DFT results

Task: estimate the LDA result for the (010) surface of orthorhombic YGe3 [Cmcm].
Answer: surface energy γ 1.17 J/m^2

Task: estimate the HSE06 result for monoclinic TlNi3ScHf3Te8 [Pm].
Answer: maximum directional lattice thermal conductivity κ_lat at T = 300 K (BTE with HSE06 force constants) 1.90 W m-1 K-1